Simulation summary

Task: estimate the DFT (r2SCAN) result for trigonal YCu$_2$P$_2$ (P-3m1).
Answer: basal-plane ρ$_e$-ph at 300 K 14.11 micro-ohm cm, c-axis resistivity due to electron-phonon scattering at 300 K 15.79 micro-ohm cm, λ 0.296 and electronic mean free path ℓ at 300 K 9.724 nm

Task: estimate the DSH result for triclinic AlPS$_3$Se (P1).
Answer: theoretical E$_{gap}$ 3.7 eV

Task: estimate the DFT (LDA) result for Cd2Zn2S3Se (P3m1).
Answer: m$_e$* 0.12 m_e

Q: What does DFT (r2SCAN) give for monoclinic GaAl$_3$N$_3$P (Cm) (+3% biaxial strain in the (010) plane)?
A: The wavenumber of the lowest-lying optical phonon at the Brillouin zone centre (negative if imaginary) is 145.3 cm-1.

Task: estimate the r²SCAN+D3(BJ) result for orthorhombic ordered In$_{0.25}$Al$_{0.75}$P$_{0.75}$As$_{0.25}$ (Pmm2) (+1.5% biaxial strain in the (001) plane).
Answer: wavenumber of the lowest-lying optical phonon at the Brillouin zone centre (negative if imaginary) 76.61 cm-1, direction-averaged optical dielectric constant 8.067 and polarization-averaged long-wavelength refractive index 2.840

Task: estimate the DFT (r2SCAN) result for monoclinic ordered In$_{0.75}$Ga$_{0.25}$P$_{0.75}$As$_{0.25}$ (Cm) (+1.2% biaxial strain in the (001) plane).
Answer: energy relative to the unstrained structure 2.612 meV per atom and ⟨σ$_∥$⟩ (tension positive) 1.383 GPa

Task: estimate the DFT (r2SCAN) result for monoclinic BaSrAu (P2/m) (remark: doubtful).
Answer: formation energy referenced to the P-3m1 phases of Ba$_2$Au and Sr$_2$Au 4.084 meV per atom

Q: What does SevenNet-0 (machine-learned potential) give for CrTaAs2 (P-3m1) (remark: doubtful: it relaxed to a cell whose proportions differ from the given one's by over 8%)?
A: The bulk elastic modulus is 100 GPa.